First-principles data

gallium zinc oxide (amorphous, 1 Ga per 5 Zn), Zn atom (with a share of the trapped electrons; neighbours O at 2.02, 2.02 and 2.07 Å; nearest metal Ga at 2.44 Å; 1.59 Å from the defect) at an O vacancy (charge 0; the missing O was bonded to 1 Ga and 3 Zn; nearest metals Ga at 1.5 Å, Zn at 1.6 Å, Zn at 2.7 Å, Zn at 2.8 Å and Zn at 3.1 Å); r²SCAN (remark: not checked against measurements; a learned potential made the glass; with the core hole its sign may differ); initial-state Zn 1s binding-energy shift (relative to its element's mean in the defect-free film) 0.28 eV; initial-state Zn 1s binding-energy shift (relative to the same atom without the defect) 0.31 eV
gallium zinc oxide (amorphous, 1 Ga per 2 Zn), Zn atom (bonded to 2 O and 2 H; to 3 O without the defect; 1.55 Å from the defect) at an O vacancy holding two H (charge 0; as two H on metals; the missing O was bonded to 4 Zn; nearest metals Zn at 1.6 Å, Zn at 1.8 Å, Zn at 2.3 Å, Zn at 2.6 Å and Zn at 3.4 Å); r²SCAN (remark: not checked against measurements; a learned potential made the glass; with the core hole its sign may differ); initial-state Zn 1s binding-energy shift (relative to its element's mean in the defect-free film) 1.13 eV; initial-state Zn 1s binding-energy shift (relative to the same atom without the defect) 0.20 eV
a-In–Ga–Zn–O with cation ratio In:Ga:Zn = 2:1:3, Zn atom (bonded to 4 O and 1 H; to 4 O without the defect; 2.09 Å from the defect) at an O vacancy holding one H (charge -1; as H on metal; the missing O was bonded to 1 In and 2 Zn; nearest metals Zn at 1.2 Å, In at 1.8 Å, Zn at 2.0 Å, Zn at 3.2 Å and Zn at 3.3 Å); r²SCAN (remark: not checked against measurements; a learned potential made the glass; it may ionize in a larger cell; metals trap two of the electrons, and in HSE06 such forms are almost never as stable as charge +1; without the cell's charged background, about 0.2 eV higher per unit of positive charge; with the core hole its sign may differ); initial-state Zn 1s binding-energy shift (relative to its element's mean in the defect-free film) -0.34 eV; initial-state Zn 1s binding-energy shift (relative to the same atom without the defect) -0.23 eV
a-In–Ga–Zn–O with cation ratio In:Ga:Zn = 5:1:3, Zn atom (bonded to 4 O; 3.82 Å from the defect) at an O vacancy (charge +2; the missing O was bonded to 3 In and 1 Zn; nearest metals Zn at 2.2 Å, In at 2.4 Å, In at 2.5 Å, In at 2.6 Å and In at 3.0 Å); r²SCAN (remark: not checked against measurements; a learned potential made the glass; without the cell's charged background, about 0.2 eV higher per unit of positive charge; with the core hole its sign may differ); initial-state Zn 1s binding-energy shift (relative to its element's mean in the defect-free film) 0.04 eV; initial-state Zn 1s binding-energy shift (relative to the same atom without the defect) 0.11 eV
amorphous In-Zn oxide (In:Zn = 1:5), Zn atom (bonded to 4 O; 3.78 Å from the defect) at interstitial H (charge -1; as H on metal; nearest metals Zn at 1.7 Å, Zn at 1.8 Å, Zn at 2.2 Å, Zn at 2.7 Å and Zn at 2.7 Å); r²SCAN (remark: not checked against measurements; a learned potential made the glass; usually not the lowest form at this charge; without the cell's charged background, about 0.2 eV higher per unit of positive charge; with the core hole its sign may differ); initial-state Zn 1s binding-energy shift (relative to its element's mean in the defect-free film) -0.33 eV; initial-state Zn 1s binding-energy shift (relative to the same atom without the defect) -0.16 eV
a-In–Ga–Zn–O with cation ratio In:Ga:Zn = 10:1:1, Zn atom (bonded to 5 O; 3.86 Å from the defect) at an O vacancy holding one H (charge +1; as H on metal; the missing O was bonded to 3 In and 1 Ga; nearest metals Ga at 1.9 Å, In at 2.3 Å, In at 2.5 Å, In at 2.8 Å and In at 3.5 Å); r²SCAN (remark: not checked against measurements; a learned potential made the glass; without the cell's charged background, about 0.2 eV higher per unit of positive charge; with the core hole its sign may differ); initial-state Zn 1s binding-energy shift (relative to its element's mean in the defect-free film) 0.21 eV; initial-state Zn 1s binding-energy shift (relative to the same atom without the defect) 0.09 eV
a-In–Ga–Zn–O with cation ratio In:Ga:Zn = 4:1:1, Zn atom (bonded to 5 O; 2.97 Å from the defect) at interstitial H (charge -1; as H on metal; nearest metals In at 1.8 Å, In at 2.1 Å, Zn at 3.0 Å, In at 3.1 Å and In at 3.4 Å); r²SCAN (remark: not checked against measurements; a learned potential made the glass; usually not the lowest form at this charge; without the cell's charged background, about 0.2 eV higher per unit of positive charge; with the core hole its sign may differ); initial-state Zn 1s binding-energy shift (relative to its element's mean in the defect-free film) -0.12 eV; initial-state Zn 1s binding-energy shift (relative to the same atom without the defect) -0.06 eV
underdense amorphous InGaZnO4 of density 5.24 g/cm³, Zn atom (bonded to 4 O; 3.09 Å from the defect) at an O vacancy with one H 2.4 Å away (charge -1; as H on metal; the missing O was bonded to 1 Ga and 2 Zn; the metals nearest to the vacant site are Zn at 1.5 Å, Ga at 1.6 Å, Zn at 1.6 Å, Zn at 3.5 Å and Ga at 3.6 Å); r²SCAN (remark: not checked against measurements; a learned potential made the glass; metals trap two of the electrons, and in HSE06 such forms are almost never as stable as charge +1; without the cell's charged background, about 0.2 eV higher per unit of positive charge; with the core hole its sign may differ); initial-state Zn 1s binding-energy shift (relative to its element's mean in the defect-free film) -0.22 eV; initial-state Zn 1s binding-energy shift (relative to the same atom without the defect) 0.08 eV
gallium zinc oxide (amorphous, 2 Ga per 1 Zn), Zn atom (bonded to 3 O; 3.79 Å from the defect) at interstitial H (charge -1; as H on metal; nearest metals Ga at 1.6 Å, Zn at 2.1 Å, Zn at 2.8 Å, Ga at 2.9 Å and Zn at 3.5 Å); r²SCAN (remark: not checked against measurements; a learned potential made the glass; usually not the lowest form at this charge; includes a lasting rearrangement of the glass; without the cell's charged background, about 0.2 eV higher per unit of positive charge; with the core hole its sign may differ); initial-state Zn 1s binding-energy shift (relative to its element's mean in the defect-free film) -0.18 eV; initial-state Zn 1s binding-energy shift (relative to the same atom without the defect) -0.04 eV
amorphous Ga-Zn oxide (Ga:Zn = 1:1), Zn atom (bonded to 4 O; 3.68 Å from the defect) at an O vacancy (charge 0; the missing O was bonded to 3 Ga; nearest metals Ga at 1.6 Å, Ga at 1.7 Å, Ga at 2.4 Å, Zn at 3.0 Å and Zn at 3.4 Å); r²SCAN (remark: not checked against measurements; a learned potential made the glass; with the core hole its sign may differ); initial-state Zn 1s binding-energy shift (relative to its element's mean in the defect-free film) -0.02 eV; initial-state Zn 1s binding-energy shift (relative to the same atom without the defect) 0.13 eV
indium zinc oxide (amorphous, 2 In per 1 Zn), Zn atom (bonded to 5 O; 3.32 Å from the defect) at interstitial H (charge -1; as a hydroxyl; nearest metals In at 2.2 Å, In at 2.5 Å, Zn at 2.5 Å, In at 2.9 Å and Zn at 3.2 Å); r²SCAN (remark: not checked against measurements; a learned potential made the glass; it may ionize in a larger cell; metals trap two of the electrons, and in HSE06 such forms are almost never as stable as charge +1; without the cell's charged background, about 0.2 eV higher per unit of positive charge; with the core hole its sign may differ); initial-state Zn 1s binding-energy shift (relative to its element's mean in the defect-free film) -0.42 eV; initial-state Zn 1s binding-energy shift (relative to the same atom without the defect) -0.13 eV
indium zinc oxide (amorphous, 1 In per 2 Zn), Zn atom (bonded to 4 O; 3.36 Å from the defect) at interstitial H (charge -1; as a hydroxyl; nearest metals Zn at 2.7 Å, In at 2.7 Å, Zn at 2.8 Å, Zn at 3.1 Å and Zn at 3.1 Å); r²SCAN (remark: not checked against measurements; a learned potential made the glass; it may ionize in a larger cell; metals trap two of the electrons, and in HSE06 such forms are almost never as stable as charge +1; includes a lasting rearrangement of the glass; without the cell's charged background, about 0.2 eV higher per unit of positive charge; with the core hole its sign may differ); initial-state Zn 1s binding-energy shift (relative to its element's mean in the defect-free film) -0.12 eV; initial-state Zn 1s binding-energy shift (relative to the same atom without the defect) -0.13 eV
a-In–Ga–Zn–O with cation ratio In:Ga:Zn = 2:1:2, Zn atom (bonded to 4 O; 3.85 Å from the defect) at an O vacancy holding one H (charge +1; as H on metal; the missing O was bonded to 2 In and 1 Zn; nearest metals In at 2.0 Å, Zn at 2.1 Å, In at 2.1 Å, Zn at 2.9 Å and Ga at 3.6 Å); r²SCAN (remark: not checked against measurements; a learned potential made the glass; without the cell's charged background, about 0.2 eV higher per unit of positive charge; with the core hole its sign may differ); initial-state Zn 1s binding-energy shift (relative to its element's mean in the defect-free film) 0.16 eV; initial-state Zn 1s binding-energy shift (relative to the same atom without the defect) 0.10 eV
indium zinc oxide (amorphous, 1 In per 3 Zn), Zn atom (bonded to 4 O; 3.51 Å from the defect) at an O vacancy holding one H (charge -1; as H on metal; the missing O was bonded to 1 In and 3 Zn; nearest metals Zn at 1.9 Å, Zn at 2.1 Å, Zn at 2.1 Å, In at 2.2 Å and Zn at 3.1 Å); r²SCAN (remark: not checked against measurements; a learned potential made the glass; it may ionize in a larger cell; metals trap two of the electrons, and in HSE06 such forms are almost never as stable as charge +1; without the cell's charged background, about 0.2 eV higher per unit of positive charge; with the core hole its sign may differ); initial-state Zn 1s binding-energy shift (relative to its element's mean in the defect-free film) -0.17 eV; initial-state Zn 1s binding-energy shift (relative to the same atom without the defect) 0.07 eV
a-In–Ga–Zn–O with cation ratio In:Ga:Zn = 3:1:1, Zn atom (bonded to 3 O; to 4 O without the defect; 3.50 Å from the defect) at an O vacancy with one H 3.9 Å away (charge -1; as H on metal; the missing O was bonded to 2 In and 1 Zn; the metals nearest to the vacant site are Ga at 1.1 Å, Zn at 1.8 Å, Zn at 2.0 Å, In at 3.3 Å and Zn at 3.4 Å); r²SCAN (remark: not checked against measurements; a learned potential made the glass; it may ionize in a larger cell; metals trap two of the electrons, and in HSE06 such forms are almost never as stable as charge +1; without the cell's charged background, about 0.2 eV higher per unit of positive charge; with the core hole its sign may differ); initial-state Zn 1s binding-energy shift (relative to its element's mean in the defect-free film) 0.13 eV; initial-state Zn 1s binding-energy shift (relative to the same atom without the defect) 0.23 eV
a-In–Ga–Zn–O with cation ratio In:Ga:Zn = 1:2:1, Zn atom (bonded to 5 O; 3.62 Å from the defect) at an O vacancy with one H 3.5 Å away (charge -1; as H on metal; the missing O was bonded to 1 In and 2 Ga; the metals nearest to the vacant site are In at 1.5 Å, Ga at 1.7 Å, In at 2.6 Å, Ga at 2.9 Å and Ga at 3.2 Å); r²SCAN (remark: not checked against measurements; a learned potential made the glass; metals trap two of the electrons, and in HSE06 such forms are almost never as stable as charge +1; without the cell's charged background, about 0.2 eV higher per unit of positive charge; with the core hole its sign may differ); initial-state Zn 1s binding-energy shift (relative to its element's mean in the defect-free film) -0.22 eV; initial-state Zn 1s binding-energy shift (relative to the same atom without the defect) -0.07 eV